r²SCAN run on InAl4P5 (space group I-4) finished: atomic volume = 21.4 Å³/atom
HSE06 run on CsSrI3 (space group Cmcm) finished: calculated band gap Eg = 4.84 eV
the study of a defect (r²SCAN+rVV10, against HSE06's band edges) run on SnP2Se6 (space group R3), Se vacancy finished: formation energy of the defect with the Fermi level at mid-gap, under growth conditions that favour it = 0.71 eV
PBE run on TiCl3 (space group C2/m), spin polarisation off finished: calculated minimum direct band gap = 0.36 eV
r²SCAN+U run on La2CoCrO6 (space group R-3) finished: crystal density = 7.04 g/cm3, energy above the convex hull of competing phases = -2 meV atom⁻¹
r²SCAN run on FeCrO3 (space group C2/m) finished: magnetic moment = 0.00 μB per atom
HSEsol run on Cs2LuBr5 (space group Pnma) finished: atomic volume = 37.4 Å³/atom
r²SCAN+U run on MnF4 (space group P-421m), element: Li finished: average binding energy Eb of Li in the voids of the host lattice = 5.72 eV per atom, average Li intercalation voltage = 5.72 V, volume expansion upon Li insertion = 12.2 %, lithium uptake in atoms per formula unit = 0.5, E_hull of the Li-filled phase (that phase excluded from the hull) = 28 meV atom⁻¹
PBE run on LiAlS2 (space group I-42d) finished: enthalpy of formation = -1.29 eV per atom
r²SCAN+U+rVV10 run on FeNbI6 (space group C2) (remark: the magnetic order is undecided) finished: magnetic moment = 0.00 μB per atom
r²SCAN run on AgCuS (space group Pnma) finished: enthalpy of formation = -0.12 eV per atom
r²SCAN run on Na2C2 (space group Cmce) finished: crystal density = 1.63 g/cm3, energy above the convex hull of competing phases = 123 meV atom⁻¹ [experimental value: Na2C2 (tetragonal, I41/acd): density 1.575 g/cm³]